{"compound": "V2MoO8", "space_group": "C2/m", "method": "DFT (PBEsol)", "density of states within about 0.4 eV of the Fermi energy [states/eV per atom]": 0.164}
{"compound": "YTeCl", "system": "sheet", "method": "DFT-LDA", "remark": "doubtful", "conduction band minimum below the vacuum level [eV]": 4.61}
{"compound": "Ru7Ge3Si", "space_group": "P-6m2", "method": "MACE-MPA-0 (machine-learned potential)", "elastic stiffness coefficient c44 [GPa]": 40.98, "Poisson's ratio (Hill)": 0.428, "vL (polycrystal) [km s⁻¹]": 5.334, "polycrystalline transverse sound velocity [km s⁻¹]": 1.886, "Debye temperature ΘD from the average sound velocity [K]": 260.5}
{"compound": "CaCu3O4", "space_group": "Cmmm", "system": "-1.5% uniaxial strain along [010]", "method": "optB88-vdW", "net magnetization [μ_B/atom]": 0.06}
{"compound": "Sc3Hf2N4", "space_group": "R-3m", "method": "optB88-vdW", "density of states within about 0.2 eV of the Fermi energy [states/eV per atom]": 0.333}
{"compound": "La2Pd4GaAl3", "space_group": "P-4m2", "system": "-3.6% uniaxial strain along [001], other dimensions held", "method": "LDA+SOC", "density of states within about 0.2 eV of the Fermi energy [states/eV per atom]": 0.584, "uniaxial normal stress (compression negative) [GPa]": -6.026}
{"compound": "LaCN2Cl", "space_group": "P21/m", "system": "-3.6% biaxial strain in the (001) plane, other dimensions held", "method": "vdW-DF", "remark": "doubtful", "harmonic mean of the directional hole effective masses [m₀]": 0.907}
{"compound": "C2Cl16Si6", "space_group": "P-1", "system": "at 3 GPa", "method": "r²SCAN+D3(BJ)", "min. optical phonon freq. at Γ (imag. as negative) [cm^-1]": 40.50}